Computed values

## Al2AsSb (No. 160), -4.5% [0001] uniaxial strain, lateral dimensions fixed
HSE06@PBE results
computed E_g (direct): 1.159 eV

## HfSn3S8 (hafnium tin sulfide) (No. 166)
revPBE results
computed E_g (direct): 0.871 eV

## NbTaSe2S2I4, 2D sheet, +0.75% in-plane uniaxial strain perpendicular to the shortest lattice vector
HSE06@PBE results
computed E_g (direct): 2.259 eV

## Sc2LaS4Br (No. 123), shear strain of +4.5% between the [001] and [100] directions
HSE06 results
computed E_g (direct): 1.522 eV

## Li3AuO2 (R-3c)
PBE results
computed E_g (direct): 3.526 eV

## GeSiO4 (No. 65), (100) plane strained biaxially by +2%
PBE results
computed E_g (direct): 2.298 eV

## Ga3InB4O12 (No. 155)
HSE06 results
computed E_g (direct): 4.357 eV

## LaSi2NbO8 (No. 119)
PBE results
computed E_g (direct): 2.353 eV

## InGaS2 (indium gallium sulfide) (No. 187), +3% [0001] uniaxial strain, lateral dimensions fixed
HSE06@PBE results
computed E_g (direct): 1.982 eV

## cubic Rb2SiF6 (No. 225), uniaxially strained by -0.5% along [001]
PBEsol results
computed E_g (direct): 7.253 eV

## Mg3Zn2CdTe6 (magnesium zinc cadmium telluride) (No. 157)
PBE results
computed E_g (direct): 1.404 eV

## HfTi3O8 (hafnium titanium oxide) (No. 12)
r2SCANh results
computed E_g (direct): 3.136 eV

## InGaAlSb3 (indium gallium aluminum antimonide) (No. 156)
r2SCAN results
computed E_g (direct): 0.249 eV

## Ga3PAs2 (No. 9), (010) plane strained biaxially by +2.25%
GLLB-SC results
computed E_g (direct): 1.063 eV

## Sc2GaAlO6 (scandium gallium aluminum oxide) (No. 8)
PBEsol results
computed E_g (direct): 2.882 eV

## SnTeO4 (No. 65)
TPSS results
computed E_g (direct): 1.859 eV